{"formula": "Zn₂IrMgSr", "sg": "P4/mmm", "xc": "r²SCAN", "states at the Fermi level per eV per atom of its element (Sr 4d)": 0.65, "states at the Fermi level per eV per atom of its element (Ir 5d)": 0.19, "states at the Fermi level per eV per atom of its element (Zn 3d)": 0.010}
{"formula": "pyrochlore Ti₂Lu₂O₇", "xc": "r²SCAN", "field gradient Vzz (Lu) [×10²¹ V/m²]": -29.0, "field gradient's asymmetry (Lu)": 0.00, "quadrupole coupling size (Lu) [MHz]": 2449, "highest NQR line (Lu) [MHz]": 525, "field gradient Vzz (Ti) [×10²¹ V/m²]": 5.11, "field gradient's asymmetry (Ti)": 0.00}
{"formula": "freieslebenite (PbAgSbS₃)", "xc": "r²SCAN", "energy above hull [meV/atom]": 48, "cohesive energy [eV/atom]": 3.20, "density [g/cm³]": 6.08, "formation energy with spin-orbit coupling [eV/atom]": -0.306, "expt.": "density 6.22 g/cm³ (freieslebenite, calculated from X-ray cell)"}
{"formula": "Ga₅Y₃SiO₁₄", "sg": "P3", "xc": "r²SCAN", "shear modulus [GPa]": 37.8, "Young's modulus [GPa]": 104, "Poisson ratio": 0.38, "density [g/cm³]": 5.27, "hydrostatic bulk modulus [GPa]": 143, "universal anisotropy index": 2.5}
{"formula": "CeRh3", "sg": "Pm-3m", "xc": "r²SCAN", "wavelength (dip in reflectance) [nm]": 500, "reflectance (dip in reflectance) [%]": 39}
{"formula": "Tc₂LiNa₃O₆", "sg": "C2/m", "xc": "r²SCAN", "net magnetic moment [μB/atom]": 0.0}
{"formula": "NaRbSeO₃", "sg": "P3̄m1", "xc": "r²SCAN", "electron mass (in the ab plane) [m_e]": 1.2, "electron mass (along c) [m_e]": 1.4}
{"formula": "GaBi₂₅O₃₉", "sg": "P1", "xc": "r²SCAN", "elastic constant (C44) [GPa]": 31.3, "elastic constant (C55) [GPa]": 38.8, "elastic constant (C66) [GPa]": 38.8, "elastic constant (C14) [GPa]": 2.2, "elastic constant (C15) [GPa]": 1.2, "elastic constant (C16) [GPa]": 0.2}